formula, space group, observed, method, static permittivity
W2VSe2S2, P-1, -, "r2SCAN+rVV10, with HSE06's ε∞", 14.9
Ca7Si16O39, R3, -, r2SCAN, 4.9
NbTaMnO6, P2_12_12, -, "r2SCAN+U, with HSE06's ε∞", 20.7
AgPN2, I-42d, -, HSE06, 10.8
NaLaScTaO6, Pc, -, LDA, 33.2
Sc7La9O24, P-1, -, r2SCAN, 37.9
La2O2(O2), P-1, -, r2SCAN+rVV10, 12.2
ScHgCsTeSe2, Cmcm, -, HSEsol, 16.8
Ti3Po2O10, Pbcn, -, HSE06, 120.6
HoGeF7, P2_1/c, -, r2SCAN0, 6.0
AlZn2O2N, Cmc2_1, -, r2SCANh, 8.5
calcium fluoride (CaF2), Fm-3m, "static permittivity 6.7 (fluorite, 293 K)", PBE0, 7.6